DFT results

Ba2MgZn in P4/mmm by DFT (r2SCAN) → imaginary part of the interband dielectric function at 3 eV 5.8, imaginary part of the interband dielectric function at 5 eV 2.2
Mg2TiIn4 in I4/mmm by DFT (r2SCAN) → minimum Mg–In interatomic distance 3.00 angstrom, minimum Ti–In interatomic distance 3.00 angstrom